Rh(111) (clean surface), reaction [C6H6N]* + MoO2Cl2 → Cl* + [C6H6N]MoO2Cl at a full inhibitor layer of aniline (bound by aniline → C6H6N* + ½ H2; 3.0 per nm²), 0.99 nm² cell
functional: r2SCAN+rVV10
remark: an unconfirmed saddle; r2SCAN+rVV10's magnetism here may be an artefact
Bader charge of the reacting Rh atom at the transition state: 0.29 e
Bader charge of the reacting N atom at the transition state: -1.09 e
Bader charge of the reacting Mo atom at the transition state: 2.46 e
Bader charge of the reacting Cl atom at the transition state: -0.50 e